Calculated properties

## BaPtBiSb (Cmcm)
r2SCAN+rVV10 results
imaginary dielectric function ε2 (interband only) at 3 eV: 10
imaginary dielectric function ε2 (interband only) at 5 eV: 7.0

## YAl5 (P6_322)
r²SCAN results
imaginary dielectric function ε2 (interband only) at 3 eV: 16
imaginary dielectric function ε2 (interband only) at 5 eV: 4.9

## Ca2RuPdN (P4/mmm)
r²SCAN results
imaginary dielectric function ε2 (interband only) at 0.5 eV: 36
imaginary dielectric function ε2 (interband only) at 0.75 eV: 27
imaginary dielectric function ε2 (interband only) at 1 eV: 40
imaginary dielectric function ε2 (interband only) at 1.25 eV: 24
imaginary dielectric function ε2 (interband only) at 1.5 eV: 13
imaginary dielectric function ε2 (interband only) at 2 eV: 7.4

## La2Pd3PtSn4 (P-4m2)
r²SCAN results
imaginary dielectric function ε2 (interband only) at 3 eV: 9.0
imaginary dielectric function ε2 (interband only) at 5 eV: 8.0